Formula  Symmetry  Case  Theory  Remark  Result
zinc-blende InP  F-43m  O–P complex (OP–PIn), charge +1, C3v symmetry, atom: the defect's P, with 3 P as neighbours  r²SCAN  further local modes may be missing  maximum eigenvalue of the atom's 3×3 on-site Hessian block (all other atoms frozen) 9.68 eV/Å²; second-largest eigenvalue of the single-atom Hessian (all other atoms frozen) 9.64 eV/Å²; minimum principal value of the onsite force-constant tensor Φ_ii (all other atoms clamped) 8.07 eV/Å²
anatase TiO2  I4_1/amd  Al–N complex (AlTi–NO), charge +4, C1 symmetry, atom: the defect's N, with 2 O and 1 Ti as neighbours  r²SCAN  the structure may be metastable in r2SCAN  maximum eigenvalue of the atom's 3×3 on-site Hessian block (all other atoms frozen) 56.6 eV/Å²; second-largest eigenvalue of the single-atom Hessian (all other atoms frozen) 51.5 eV/Å²; minimum principal value of the onsite force-constant tensor Φ_ii (all other atoms clamped) 4.79 eV/Å²
diamond-cubic Ge  Fd-3m  interstitial Li, at the measured lattice, charge +1, Td symmetry, atom: the defect's Li, with 10 Ge as neighbours  r²SCAN  -  maximum eigenvalue of the atom's 3×3 on-site Hessian block (all other atoms frozen) 3.21 eV/Å²; second-largest eigenvalue of the single-atom Hessian (all other atoms frozen) 3.18 eV/Å²; minimum principal value of the onsite force-constant tensor Φ_ii (all other atoms clamped) 3.11 eV/Å²
polar orthorhombic HfO2  Pca2_1  Ti–O complex (Ti_Hf–O_i), charge +2, at a 3-fold site of O, C1 symmetry, atom: the defect's O with the longer distance to its nearest O, with 1 O and 3 Hf as neighbours  r²SCAN  -  maximum eigenvalue of the atom's 3×3 on-site Hessian block (all other atoms frozen) 27.7 eV/Å²; second-largest eigenvalue of the single-atom Hessian (all other atoms frozen) 12.6 eV/Å²; minimum principal value of the onsite force-constant tensor Φ_ii (all other atoms clamped) 8.84 eV/Å²
C  Fd-3m  O on C's site, charge -1, Cs but nearly C2v symmetry, atom: the defect's O, with 2 C as neighbours  r²SCAN  -  maximum eigenvalue of the atom's 3×3 on-site Hessian block (all other atoms frozen) 41.9 eV/Å²; second-largest eigenvalue of the single-atom Hessian (all other atoms frozen) 27.3 eV/Å²; minimum principal value of the onsite force-constant tensor Φ_ii (all other atoms clamped) 7.75 eV/Å²
β-Ga2O3  C2/m  C–N complex (CO–NO), charge +1, at a 3-fold site of O, C1 symmetry, atom: the defect's N, with 1 C and 2 Ga as neighbours  r²SCAN  -  maximum eigenvalue of the atom's 3×3 on-site Hessian block (all other atoms frozen) 54.4 eV/Å²; second-largest eigenvalue of the single-atom Hessian (all other atoms frozen) 23.3 eV/Å²; minimum principal value of the onsite force-constant tensor Φ_ii (all other atoms clamped) 8.76 eV/Å²
cuprite (Cu2O)  -  N–Zn complex (NO–ZnCu), charge 0, C3v symmetry, atom: the defect's N, with 3 Cu and 1 Zn as neighbours  r²SCAN  -  maximum eigenvalue of the atom's 3×3 on-site Hessian block (all other atoms frozen) 20.9 eV/Å²; second-largest eigenvalue of the single-atom Hessian (all other atoms frozen) 20.8 eV/Å²; minimum principal value of the onsite force-constant tensor Φ_ii (all other atoms clamped) 20.5 eV/Å²
wurtzite BeO  -  F–H complex (F_O–H_i), charge 0, Cs symmetry, atom: the defect's H, with 2 Be as neighbours  r²SCAN  -  maximum eigenvalue of the atom's 3×3 on-site Hessian block (all other atoms frozen) 21.4 eV/Å²; second-largest eigenvalue of the single-atom Hessian (all other atoms frozen) 6.61 eV/Å²; minimum principal value of the onsite force-constant tensor Φ_ii (all other atoms clamped) 5.37 eV/Å²; H − D isotopic difference in harmonic zero-point vibrational energy (ZPVE) 88 meV
4H-SiC  -  B–B complex (BC–BSi), 4H polytype, charge -1, Cs symmetry, atom: the defect's B nearest to C, with 3 C and 1 B as neighbours  r²SCAN  -  maximum eigenvalue of the atom's 3×3 on-site Hessian block (all other atoms frozen) 17.0 eV/Å²; second-largest eigenvalue of the single-atom Hessian (all other atoms frozen) 16.4 eV/Å²; minimum principal value of the onsite force-constant tensor Φ_ii (all other atoms clamped) 12.5 eV/Å²
CuAu-type InGaAs2  -  Be–Si complex (BeGa–SiIn), In and Ga in alternate (001) planes (the real alloy is mostly random), charge 0, C1 symmetry, atom: the defect's Be, with 4 As as neighbours  r²SCAN  -  maximum eigenvalue of the atom's 3×3 on-site Hessian block (all other atoms frozen) 6.36 eV/Å²; second-largest eigenvalue of the single-atom Hessian (all other atoms frozen) 5.61 eV/Å²; minimum principal value of the onsite force-constant tensor Φ_ii (all other atoms clamped) 4.15 eV/Å²
cubic Y2O3  Ia-3  N–N complex (NO–NO), charge +1, C2 symmetry, atom: the other of the defect's two N, with 1 N and 3 Y as neighbours  r²SCAN  -  maximum eigenvalue of the atom's 3×3 on-site Hessian block (all other atoms frozen) 31.5 eV/Å²; second-largest eigenvalue of the single-atom Hessian (all other atoms frozen) 8.80 eV/Å²; minimum principal value of the onsite force-constant tensor Φ_ii (all other atoms clamped) 3.89 eV/Å²
sphalerite ZnSe  -  Li–N complex (LiZn–NSe), charge -1, C3v symmetry, atom: the defect's Li, with 1 N and 3 Se as neighbours  r²SCAN  the cell may be too small  maximum eigenvalue of the atom's 3×3 on-site Hessian block (all other atoms frozen) 2.64 eV/Å²; second-largest eigenvalue of the single-atom Hessian (all other atoms frozen) 2.59 eV/Å²; minimum principal value of the onsite force-constant tensor Φ_ii (all other atoms clamped) 0.99 eV/Å²